According to GGA-PBE, tetragonal TiGeO4 (P-42_1m, No. 113) has a hole effective mass (harmonic mean over directions) of 1.734 m0. According to r²SCAN, tetragonal calcium strontium zirconium oxide CaSrZr2O6 (P4/mmm, No. 123) has a formation energy of -3.47 eV/atom. According to PET-OMat-S (machine-learned potential), BaSr2Cl6 (P-6) (-3% biaxial strain in the (0001) plane) has an atomic volume of 26.6 Å³ per atom. According to MACE-MPA-0 (machine-learned potential), trigonal yttrium lutetium aluminum oxide YLuAl2O6 (P-3m1, No. 164) (-2% biaxial strain in the (10-10) plane) has a strain energy of 7.839 meV per atom and a half-trace of the in-plane stress tensor (compression negative) of -5.387 GPa. At the GGA-PBEsol level, In2AlSb3 (C2221) shows an atomic volume of 32.6 Å³ per atom. At the PBE+D3(BJ) level, hexagonal WReS2Se2 (P-6m2, No. 187) (at 4 GPa) (remark: doubtful) shows a density of states at the Fermi level of 0.388 states/eV per atom. According to DFT-LDA, trigonal vanadium platinum selenide VPtSe4 (P-3m1, No. 164) (remark: doubtful: it includes the strain energy of another functional's geometry) has a formation energy of -0.48 eV/atom. At the PET-OMAD-S (machine-learned potential) level, CuZn2ScSe4 (I-42m) (-3% biaxial strain in the (001) plane) shows a strain energy of 6.958 meV per atom and a half-trace of the in-plane stress tensor (compression negative) of -1.669 GPa. According to GGA-PBEsol, rhombohedral BAlSb2 (R3m, No. 160) has an atomic volume of 23.4 Å³ per atom. According to GGA-PBEsol, Al5GaN6 (P31m) (-4.5% uniaxial strain along [0001]) has a minimum optical phonon frequency ω_min at the Γ point (imaginary modes negative) of 210.2 cm-1, a ⟨ε∞⟩ of 4.705, a long-wavelength index of refraction (isotropic average) of 2.169 and a birefringence n∥ − n⊥ relative to the optic axis of 0.039. According to GGA-PBE, MnCd (Pm-3m) has an atomic volume of 17.7 Å³ per atom. According to PET-OMAD-S (machine-learned potential), trigonal cadmium zinc selenide CdZn2Se3 (P3m1, No. 156) has a K0 of 57 GPa.